formula; space group; system; functional; remark; result
In4/H-Si(111), with one H on every top Si atom; -; most stable cluster geometry obtained, surface reaction not included; rev-vdW-DF2; "the same calculation in r2SCAN+rVV10 missed its lab check; a larger cell may hold a lower, longer shape; rests on an intact structure that is metastable against reacting with the surface"; "energy gain per atom on clustering of isolated adatoms (positive if clustering is favourable) 0.66 eV; binding energy of one atom to the rest of the adsorbed cluster, relative to an isolated adatom (positive if bound) 1.40 eV; Eb = (E_slab + n E_atom − E_cluster/slab)/n 1.45 eV; fragmentation energy into adsorbed clusters of 2 and 2 atoms 1.79 eV"
reaction SnHI3(g) + e⁻ → SnI3⁻(g) + H(g); -; -; PBE0-D3(BJ)//ωB97X-D3(BJ); not checked against measurements; thermodynamic energy threshold E_thr at 0 K -1.28 eV
twin boundary on (42-61) in hcp Ru; -; -; r2SCAN; not checked against measurements; W_sep 5.04 J/m^2
gas-phase dissociative ionization e⁻ + Ti(NMe2)2(OH)2 → Ti(NMe2)(OH)2 + NMe2⁺ + 2 e⁻; -; -; r2SCAN-D4//ωB97X-D3(BJ); "not checked against measurements; a ground state's spin is unsure; the ion is taken intact, though it has a lower isomer"; thermodynamic energy threshold E_thr at 0 K 11.70 eV
zinc-blende GaAs; F-43m; Si on Ga's site next to a vacancy of As, charge 0, atom: Si with 3 As at 2.45 to 2.46 Å, part of the defect; r2SCAN ΔSCF; "such values missed their lab check; one k-point can split like atoms by about 0.3 eV; the frozen core may make Si's shifts 10 to 20% too large"; "Si 2p core-level shift with respect to Si_Ga in the +1 charge state -1.46 eV; initial-state component of the Si 2p XPS chemical shift, referenced to silicon substituting for gallium in the +1 charge state -1.50 eV; final-state screening term in ΔEB(Si 2p) relative to Si_Ga(q = +1) 0.04 eV"
amorphous Si4O5N2 with one added Mo atom; -; averaged over cells with only the lowest-energy site of each counted; PBEsol on r2SCAN geometries; "not checked against measurements; a learned potential made the glass"; "transition level ε(2+/+) measured from the VBM 0.78 eV; transition level ε(+/0) measured from the VBM 1.72 eV"
gas-phase dissociation C7F8 → C7F7 (SMILES F[C](F)c1c(F)c(F)c(F)c(F)c1F) + F; -; parent molecule: octafluorotoluene; PBE0-D3(BJ)//ωB97X-D3(BJ); not checked against measurements; BDE at 0 K 4.81 eV
gaseous SiH3(dmae); -; name: (2-dimethylaminoethoxy)silane; ωB97X-D3(BJ); -; "Si–H distance (center to ligand) 1.488 Å; d(Si–O) 1.657 Å; d(Si–N) 2.648 Å; smallest H–Si–H bond angle 105 deg; maximum H-Si-H angle 112 deg; smallest H–Si–N valence angle 75 deg"
monoclinic P21/c ZrO2 with 12.5% of the cation sites substituted by Nb and 3.12% left vacant for charge compensation; -; no applied stress, one SQS realization with cell contents Zr27Nb4O64; PBEsol; not checked against measurements; mean high-frequency relative permittivity 5.45
a 4-layer stack of WS2 in AbA BcB CaC AcA stacking; -; sites lettered from the bottom, anions in capitals; optB86b-vdW; not checked against measurements; "interlayer distance between the facing atomic planes of layers 1 and 2 from the bottom 3.066 Å; interlayer distance between the facing atomic planes of layers 2 and 3 from the bottom 3.063 Å; interlayer distance between the facing atomic planes of layers 3 and 4 from the bottom 3.073 Å"
amorphous In-Ga-Zn-O (In:Ga:Zn = 2:1:1); -; "O atom (bonded to 3 In and 1 Ga; 3.07 Å from the defect) at interstitial H (charge +1; as a hydroxyl; nearest metals Zn at 2.4 Å, Ga at 2.5 Å, In at 2.7 Å, Zn at 2.8 Å and Ga at 3.1 Å)"; r2SCAN; "such values missed their lab check; a learned potential made the glass"; "electric quadrupole coupling constant C_Q of the O-17 nucleus 3.32 MHz; EFG asymmetry parameter η 0.24"
amorphous In-Ga-Zn oxide (In:Ga:Zn = 1:2:1); -; "Ga atom (neighbours O at 1.85, 1.86, 1.89 and 1.90 Å; nearest metal Zn at 2.79 Å; 2.99 Å from the defect) at interstitial H (charge 0; as H on metal; nearest metals Zn at 1.8 Å, Ga at 2.5 Å, Ga at 2.9 Å, Ga at 3.0 Å and Ga at 3.1 Å)"; r2SCAN; "a learned potential made the glass; this form is never the stable one in HSE06"; "local s spin magnetization inside the PAW sphere -0.001 electrons; p spin population ρp inside the atom's PAW sphere -0.001 electrons; l = 2 spin population in the atom's PAW augmentation sphere 0.000 electrons"
the gas-phase dissociative ionization e⁻ + InMe(OAc) → InMe⁺ + OAc + 2 e⁻; -; -; r2SCAN-D4//ωB97X-D3(BJ); not checked against measurements; thermodynamic energy threshold E_thr at 0 K 10.06 eV
polar orthorhombic (Pca21) ZrO2 with Gd on 6.25% of the cation sites and compensating vacancies on 1.56% of the O sites; -; (001) film at -1% biaxial strain, one quasi-random Zr30Gd2O63 cell; PBEsol; not checked against measurements; "mean static relative permittivity at constant strain 27.7; low-frequency dielectric constant along the growth direction at constant strain 33.4; mean high-frequency relative permittivity 5.43; κ along the long axis a (static, fixed strain) 21.8; ε22^S (static) 27.8; static dielectric constant along the polar c axis at fixed strain 33.4"
N_O with added H near the a-Al2O3/a-InGaZnO4 interface; -; 2.5 angstroms inside the InGaZnO4 (amorphous) from interface 1; HSE06; "one site in one model; a metastable level; the glass itself may hold the carrier; the passivant doesn't stay bonded at the defect; its depth differs with its charge; this method missed its lab check"; +2/+1 trap level above the valence band edge of amorphous InGaZnO4 1.95 eV
amorphous SiO2 with a surface OH density of 4.1 nm⁻²; -; "etch step (*O)SiF3 + COF2(g) → *OCOF + SiF4(g) (COF2 breaking the last Si-O back bond; once the site has reacted with 2 HF), Si site with initial Si-F bond lengths of 1.56, 1.57 and 1.57 Å and Si-O of 1.60 Å, cleavage of the 1.60 Å bond, 1.45 nm² surface cell"; HSE06-D3(BJ)//r2SCAN+rVV10 with a ωB97M-V cluster correction; "not checked against measurements; one patch of a glass that a learned potential made; one site of one small amorphous model; the surface is metastable, as it has a lower form"; "binding energy of the reactant to the surface (negative if bound) -0.41 eV; overall reaction energy (isolated reactants to isolated products) -0.14 eV; reaction energy before product desorption (relative to isolated reactants) -0.43 eV"
V_O in free-standing monolayer SnO; -; -; r2SCAN+rVV10; "an unsure charge correction; such values missed their lab check"; "transition level ε(2+/+) measured from the VBM 0.90 eV; transition level ε(2+/+) measured down from the CBM 2.51 eV; (+2/+1) charge transition level relative to the vacuum level -4.95 eV"
a-ZrO2 on a-Al2O3; -; "Al atom (bonded to 5 O at 1.76 to 1.90 Å; 4.4 Å from the defect's centre; 0.3 Å into the amorphous Al2O3 from the interface) at interstitial H (charge +1; 1.6 Å into the amorphous Al2O3 from the interface) in a stack"; PBEsol ΔSCF on HSE06 geometries; "atoms' shifts narrowly missed their lab check; one small model of the interface; the frozen core made Al's shifts 12% off in test molecules"; "Al 2p CLS vs. the same atom with the defect absent 0.23 eV; initial-state part of the defect-induced Al 2p BE shift (same atom, with vs. without the defect) 0.24 eV; final-state component of the Al 2p CLS vs. the same atom in the defect-free cell -0.01 eV"
non-crystalline In-Zn oxide of metal composition In:Zn = 1:1; -; "O atom (bonded to 2 In and 2 Zn; 3.08 Å from the defect) at an O vacancy (charge 0; the missing O was bonded to 2 In and 1 Zn; nearest metals In at 1.7 Å, Zn at 1.7 Å, In at 1.8 Å, Zn at 3.4 Å and Zn at 3.5 Å)"; r2SCAN; "not checked against measurements; a learned potential made the glass; with the core hole its sign may differ"; "initial-state O 1s core-level binding energy shift relative to the O average in the defect-free film -0.13 eV; O 1s binding energy shift without final-state effects, relative to the same atom in the absence of the defect 0.10 eV"
Ge(100)-(2×1), with one Cl on each dimer atom; -; recoil ejection of GeCl from the surface, kick along the outward normal to the group GeCl as a whole, which has 3 Ge-Ge bonds to the surface and whose Ge lies 2.03 Å below the highest atom, 1.28 nm² cell at 0 K; r2SCAN molecular dynamics; "this method missed its lab check on differences between elements' cohesive energies; the threshold for a recoil of one of its atoms alone could be quite different"; "critical recoil energy 6.32 eV; Eth(recoil)/E_removal(frozen atoms) 1.31"
perovskite SrTiO3 with 1 substitutional W_Ti and 1 V_Sr in 8 formula units; -; lowest arrangement found, stress-free, space group R3, pseudocubic axes a ≤ b ≤ c, single domain at 0 K and fixed strain; LDA; "the same calculation in r2SCAN+rVV10 missed its lab check; the field probably drives it into or near another form; the cell is polar, so this may be a frozen ferroelectric's response; omits the quantum motion that keeps real SrTiO3 non-polar"; "effective dielectric constant along the c axis over a ±1 MV/cm field range 183; ΔPc at 1 MV/cm (E ∥ c, stiffer sense) 7.90 μC/cm2; Wst at 1 MV/cm (along c, stiffer sense) 3.65 J/cm³; induced polarization at 1 MV/cm in the softer direction along the c axis 24.36 μC/cm2; dielectric energy storage density at 1 MV/cm along the more polarizable of the +c and −c directions 12.88 J/cm³"
gaseous CoI2; -; name: cobalt diiodide; CCSD(T)//ωB97X-D3(BJ); not checked against measurements; "first vertical ionization energy 9.45 eV; adiabatic electron affinity 2.81 eV"
surface reaction H2O_ads → OH_ads + H_ads on CoSi(100), Co/Si termination; -; -; RPBE//rev-vdW-DF2; -; "activation energy (Ea) relative to the adsorbed reactant state 0.93 eV; ETS relative to the gas-phase reactant 0.63 eV"
a-SiBCN containing 8 at.% H (Si28B24N54C8H10 cell); -; reaction Si-N + H2 → Si-H + H-N of one molecule with one Si-N bond, cleavage of one 1.86 Å bond selected for a low-lying TS, attacked Si coordinated to 3 N and 1 C, departing N to 3 Si at 107° and 119° relative to the cleaved bond; rev-vdW-DF2 on r2SCAN+rVV10 geometries; "barely checked against measurements; the glass is a bond-switching model; this glass's gap and easiest reactions may be those of defects; probably about 0.2 eV too low, to judge by coupled cluster on molecules"; "energy of the activated complex relative to the free gas and the bare glass 1.00 eV; energy barrier relative to the most stable pre-reaction complex at the bond 0.97 eV"
the gas-phase dissociative electron attachment e⁻ + CF3CN → CF2CN⁻ + F; -; parent molecule: trifluoroacetonitrile; ωB97M-V//ωB97X-D3(BJ); not checked against measurements; thermodynamic energy threshold E_thr at 0 K 3.03 eV
three-coordinated Si dangling-bond site (all three neighbours Si) near the interface of Al-doped HfO2/SiO2 on a Si(001) substrate; -; bottom interface Si(001)/SiO2, no. 4, 0.7 Å on the Si side; HSE06; "one site in one model; this method missed its lab check"; isotropic hyperfine coupling constant A_iso of the 29Si nucleus with the most spin density, charge state 0 -286.7 MHz
gaseous GeMe2Br; -; name: bromodimethylgermanium; ωB97M-V//ωB97X-D3(BJ); -; "Ge 4p weight in the hole orbital created by vertical ionization 50 %; Br 4p weight in the hole orbital created by vertical ionization 14 %; Ge 4s weight in the hole orbital created by vertical ionization 14 %; C 2p weight in the hole orbital created by vertical ionization 12 %; H 1s weight in the hole orbital created by vertical ionization 6 %; RMS radius of the vertically ionized orbital 1.9 Å"
gas-phase reaction BiPh3 + NH3 → BiPh2(NH2) + C6H6; -; -; transition-state theory on r2SCAN-D4//PBE0-D3(BJ); "not checked against measurements; the barrier from the reactants' complex may be much higher"; "log10 of the rate per molecule in s⁻¹ at a co-reactant partial pressure of 100 Pa and 200 °C -13.1; log10 of the rate per molecule in s⁻¹ at a co-reactant partial pressure of 100 Pa and 300 °C -10.4; log10 of the rate per molecule in s⁻¹ at a co-reactant partial pressure of 100 Pa and 400 °C -8.4"
reaction cyclo[CH2CH2CH2CH2CH2]* → cyclo[CH2CH2CH2CH2CH]* + H* on Si-terminated C49-TiSi2(021) (axes a < c < b); -; -; optB88-vdW//rev-vdW-DF2; not checked against measurements; reaction energy E_rxn, non-interacting separate adsorbates -0.41 eV
GaN (gallium nitride); -; selenium incorporated on the nitrogen sublattice; DD-RSH-CAM; -; "shortest Se–Ga bond length, q = +1 2.31 Å; magnitude of the Se displacement from its lattice site for defect charge +1 0.08 Å"
aqueous cleavage of the Ga-O bond of Ga(OH)2(H2O)-OZn(OH)(H2O)2 (a cluster model of an oxide of In, Ga, Zn or Sn, such as IGZO or ITO) by HF2⁻; -; with 3 extra explicit water molecules and 1 M etchant, route where the new group first attaches to the metal; LC-ωPBE-D3(BJ)/SMD//B3LYP-D4; "this method missed its lab check; the metal has fewer neighbors than in many solids, so may react far more easily than its film; the metal may hold too few waters; ωB97M-V's barriers on metals are below measured ones; forms with a further bridge, which can be much lower, were left out"; "Gibbs free energy barrier at 25 °C (largest rise from the reactants or any preceding minimum, including off-path minima) 24.7 kJ mol⁻¹; base-10 logarithm of the per-bond Eyring rate in s⁻¹ at 25 °C and an etchant concentration of 1 mol L⁻¹ 8.5"
SiH(NMe2)3 adsorbed on bare monoclinic ZrO2(-111); -; molecular adsorption, coverage 0.75 nm⁻²; r2SCAN+rVV10; -; "shortest N(adsorbate)-Zr(surface) bond length 2.27 Å; shortest Si(adsorbate)-O(surface) bond length 1.70 Å; largest change in Si-N bond length on adsorption 0.287 Å; largest change in C-N bond length on adsorption 0.029 Å; largest change in Si-H bond length on adsorption 0.014 Å"